| Formula | Space group | System | Method | Remark | Surface energy [J/m2] |
|---|---|---|---|---|---|
| Ca2Sn2AsP | P4mm | (110) surface, 5.9 Å film | BEEF-vdW | doubtful: it includes the strain energy of another functional's geometry | 0.4 |
| cubic Hf2Co6B | #225 | (111) surface plane, 17.2 Å slab | DFT (r2SCAN) | - | 2.6 |
| tetragonal Co2NiAl5 | #107 | (100) surface plane, 7.9 Å slab | hybrid DFT (HSE06) | doubtful: it includes the strain energy of another functional's geometry | 1.5 |
| monoclinic K2MgGeS4 | #5 | (100) surface plane, 10.6 Å slab | DFT (r2SCAN) | - | 0.4 |
| hexagonal YSeF | #194 | (10-10) surface plane, 7.0 Å slab | r2SCAN+D3(BJ) | - | 1.0 |
| orthorhombic TaW3 | #71 | (100) surface plane, 9.5 Å slab | r2SCAN+rVV10+SOC | - | 4.5 |
| Hf2CN | P4/nmm | (100) surface, 9.7 Å film | r2SCAN+SOC | doubtful: it includes the strain energy of another functional's geometry | 3.5 |
| trigonal In2GeSTe2 | #156 | (11-20) surface plane, 8.3 Å slab | DFT (PBEsol) | - | 0.2 |
| tetragonal Rh4Co | #87 | (110) surface plane, 12.5 Å slab | hybrid DFT (HSE06) | doubtful: it includes the strain energy of another functional's geometry | 2.3 |
| Y3Pt2Ni | P21/m | (001) surface, 10.5 Å film | DFT (PBEsol) | - | 1.4 |
| trigonal BaSr2Ca4 | #156 | (11-20) surface plane, 10.0 Å slab | DFT (PBEsol) | - | 0.5 |
| hexagonal Mg4Rh2SnGe | #187 | (11-20) surface plane, 6.6 Å slab | DFT (PBEsol) | - | 1.2 |
| cubic Fr2PdBr6 | #225 | (111) surface plane, 6.2 Å slab | PET-MAD-S 1.6+D3(BJ) (machine-learned potential) | - | 0.2 |
| TiMoAlC | P63mc | (11-20) surface, 4.5 Å film | DFT (r2SCAN) | - | 2.6 |
| tetragonal Y2RhAl4Ge2 | #139 | (100) surface plane, 6.2 Å slab | DFT (r2SCAN) | - | 1.4 |
| orthorhombic TaAu5 | #38 | (010) surface plane, 5.6 Å slab | DFT (PBEsol) | doubtful: the cells may differ in a second way, such as a distortion that only some of them made, so their differences needn't come from the stated change | 1.1 |